Simulation summary

compound, symmetry, case, functional, remark, result
Y2HfPt3Si4, P-4m2, -, HSE, -, density of states within about 0.4 eV of the Fermi energy 0.256 states/eV per atom
rhombohedral Sn3Cu2Ag, "R-3c, rhombohedral", -, HSE, -, density of states within about 0.4 eV of the Fermi energy 0.303 states/eV per atom; formation energy referenced to the P63/mmc phases of SnCu and SnAg 21.51 meV per atom
TiNi7, Fm-3m, "neutral Ti-on-Ni antisite (next to 12 Ni), 32-atom cell", HSE, -, density of states within about 0.4 eV of the Fermi energy 0.157 states/eV per atom; spin polarisation of the electronic states near the Fermi level -15.28 %; net spin magnetic moment per cell 10.62 μB; largest atomic spin magnetic moment 1.217 μB
tetragonal Pt2NiZn, "P4/mmm, tetragonal", "neutral vacant Zn site (Vac_Zn), supercell of 32 atoms", r²SCAN, -, density of states within about 0.4 eV of the Fermi energy 0.690 states/eV per atom; spin polarisation of the electronic states near the Fermi level -37.08 %; net spin magnetic moment per cell 9.652 μB; largest atomic spin magnetic moment 0.917 μB
triclinic BaPtBi3, "P1, triclinic", -, r2SCAN+SOC, -, density of states within about 0.4 eV of the Fermi energy 0.497 states/eV per atom
trigonal Sc3GaCN, "P-3m1, trigonal", "Hf dopant on a Sc site (Hf_Sc) (next to 3 C), 1/18 substitution", GGA-PBEsol, -, density of states within about 0.4 eV of the Fermi energy 0.582 states/eV per atom
trigonal Li2ZnSi, "P-3m1, trigonal", "Ga dopant on a Zn site (Ga_Zn), 1/18 substitution", optB86b-vdW, -, density of states within about 0.4 eV of the Fermi energy 0.087 states/eV per atom
Nb6RuAu, Pm-3, "neutral Nb vacancy, 32-atom cell", r²SCAN, -, density of states within about 0.4 eV of the Fermi energy 0.816 states/eV per atom
hexagonal Zr2Fe3Si, "P6_3/mmc, hexagonal", "Hf dopant on a Zr site (Hf_Zr), with 25% hafnium", GAM, -, density of states within about 0.4 eV of the Fermi energy 0.608 states/eV per atom; spin polarisation of the electronic states near the Fermi level -0.59 %; net spin magnetic moment per cell 9.105 μB; largest atomic spin magnetic moment 1.947 μB
hexagonal Ti3Sn, -, -, LDA, -, density of states within about 0.4 eV of the Fermi energy 1.181 states/eV per atom
monoclinic Mg3Hf2TaN6, "C2/m, monoclinic", "neutral Mg on the Hf site (Mg_Hf), supercell of 36 atoms", r2SCAN+rVV10, -, density of states within about 0.4 eV of the Fermi energy 0.090 states/eV per atom
Hf2VCN2, P3m1, -, HSE, -, density of states within about 0.4 eV of the Fermi energy 0.292 states/eV per atom
tetragonal Ta3Pd2, "I4/mmm, tetragonal", "Au dopant on a Pd site (Au_Pd), with 10% gold", r2SCAN+SOC, -, density of states within about 0.4 eV of the Fermi energy 0.682 states/eV per atom
Sc3Zr, P-6m2, "Nb substituting for Zr, 1 in 9", vdW-DF2, -, density of states within about 0.4 eV of the Fermi energy 1.648 states/eV per atom
hexagonal Nb3Te4, "P6_3/m, hexagonal", "Mg dopant on a Nb site (Mg_Nb), 1/18 substitution", HSE, -, density of states within about 0.4 eV of the Fermi energy 0.215 states/eV per atom
A15 Mo3Al, Pm-3n, "Pb substituting for Mo, 1 in 24", SG4, -, density of states within about 0.4 eV of the Fermi energy 0.544 states/eV per atom
L12 Fe3Ga, -, "Cr dopant on a Ga site (Cr_Ga), 1/8 substitution", GGA-PBEsol, doubtful, density of states within about 0.4 eV of the Fermi energy 0.799 states/eV per atom; spin polarisation of the electronic states near the Fermi level -16.69 %; net spin magnetic moment per cell 49.84 μB; largest atomic spin magnetic moment 2.273 μB
trigonal K3TiNb2O9, "P-3m1, trigonal", "neutral vacant O site (Vac_O) (next to 1 Nb and 1 Ti), supercell of 30 atoms", r²SCAN, -, density of states within about 0.4 eV of the Fermi energy 0.000 states/eV per atom
Ni2AuSe3, P-3m1, "Pd substituting for Ni (6-fold site), 1 in 12", HSE, -, density of states within about 0.4 eV of the Fermi energy 0.168 states/eV per atom
orthorhombic PbCdSn2Te4, "Imma, orthorhombic", -, GGA-PBEsol, doubtful, density of states within about 0.4 eV of the Fermi energy 0.200 states/eV per atom
tetragonal AgCr4MnSe8, "I-4m2, tetragonal", "Sb dopant on a Se site (Sb_Se) (next to 3 Cr and 1 Mn), 1/16 substitution", r²SCAN, -, density of states within about 0.4 eV of the Fermi energy 0.259 states/eV per atom; spin polarisation of the electronic states near the Fermi level 55.33 %; net spin magnetic moment per cell 31.05 μB; largest atomic spin magnetic moment 4.317 μB
CaLa2Ag3Au3, P-62m, -, r2SCAN+D4+SOC, -, density of states within about 0.4 eV of the Fermi energy 0.597 states/eV per atom
monoclinic HfZr3S6, "C2/m, monoclinic", "Te dopant on a S site (Te_S) (site 2 of 2), 1/18 substitution", HISS, "doubtful: the cells may differ in a second way, such as a distortion that only some of them made, so their differences needn't come from the stated change", density of states within about 0.4 eV of the Fermi energy 0.253 states/eV per atom
orthorhombic Sn3Si2, "Imma, orthorhombic", -, r²SCAN, -, density of states within about 0.4 eV of the Fermi energy 0.086 states/eV per atom; shear modulus (VRH average) 35.25 GPa; VRH Young's modulus 87.80 GPa; Poisson's ratio (Voigt–Reuss–Hill average) 0.245; calculated Vickers hardness (empirical relation) 5.323 GPa; longitudinal wave speed c_L in a polycrystal 4.667 km s⁻¹
Pd3Cu13, Amm2, "neutral Pd-on-Cu antisite (site 5 of 7), 32-atom cell", r²SCAN, -, density of states within about 0.4 eV of the Fermi energy 0.309 states/eV per atom
trigonal Ag3In7Sn2, "P3m1, trigonal", "neutral In on the Sn site (In_Sn) (next to 3 Ag, 3 In and 6 Sn), supercell of 36 atoms", HSE, -, density of states within about 0.4 eV of the Fermi energy 0.345 states/eV per atom
triclinic Ta6Re6S23Cl, "P1, triclinic", -, optB88-vdW, -, density of states within about 0.4 eV of the Fermi energy 0.280 states/eV per atom
rhombohedral MgSnIn4Se8, "R3m, rhombohedral", "neutral vacant In site (Vac_In) (6-fold site), supercell of 28 atoms", TM, -, density of states within about 0.4 eV of the Fermi energy 0.145 states/eV per atom
tetragonal FePt4Ni3, "P4mm, tetragonal", -, GGA-PBEsol, -, density of states within about 0.4 eV of the Fermi energy 1.228 states/eV per atom; spin polarisation of the electronic states near the Fermi level -33.42 %; largest atomic spin magnetic moment 3.049 μB
trigonal Ba3Hf2InO9, "P-3m1, trigonal", -, HSE12, -, density of states within about 0.4 eV of the Fermi energy 0.546 states/eV per atom
trigonal vanadium disilicide, "P3_212, trigonal", "Bi dopant on a vanadium site (Bi_V), 1/9 substitution", r²SCAN, -, density of states within about 0.4 eV of the Fermi energy 0.401 states/eV per atom
Y4SiSb2, I-42d, -, r2SCAN+D3(BJ), -, density of states within about 0.4 eV of the Fermi energy 0.770 states/eV per atom